monoclinic Cu2NiMnO4 in P2/m, monoclinic by HSE06 -> band gap by HSE06 0.84 eV
orthorhombic Cs4FeS2I2 in Immm, orthorhombic by HSE06 -> band gap by HSE06 3.35 eV
rhombohedral MnFe2GeO6 in R3, rhombohedral by HSE06 -> band gap by HSE06 2.48 eV
monoclinic NiOsO4 in P2/c, monoclinic by HSE06 -> band gap by HSE06 1.10 eV
cubic Ni7O8 in Fm-3m, cubic by HSE06 -> band gap by HSE06 2.51 eV
rhombohedral NaBiMgIrO6 in R3, rhombohedral by HSE06 -> band gap by HSE06 1.03 eV
EuB2O3F2 in P31m by HSE06 -> band gap by HSE06 5.03 eV
cubic K2ZnPdF6 in Fm-3m, cubic by HSE06 -> band gap by HSE06 3.29 eV